DFT results

Q: What does r²SCAN ΔSCF on r²SCAN+rVV10 geometries give for a surface Ru atom (bonded to O and 9 Ru, and to F of the adsorbate; 1.1 Å below the adsorbate-free surface's top heavy atom; one of 2 alike) beside reacted hexafluorobutadiene (split into F (on Ru) and C4F5 (on O and Ru)) on Ru(0001)-(2×2) with 0.25 ML of O in hcp sites (surface coverage 0.99 nm⁻²) (remark: its lab check passed, but had no case like this; other products may be lower)?
A: The E_B(Ru 3d5/2) (E_F = 0, calibrated to one experimental line) is 280.23 eV, the Ru 3d5/2 core-level shift with respect to the substrate line is 0.23 eV, the initial-state component of the Ru 3d5/2 binding energy shift with respect to the substrate line is 0.30 eV and the final-state relaxation term in BE(Ru 3d5/2) − BE(substrate Ru 3d5/2) is -0.07 eV.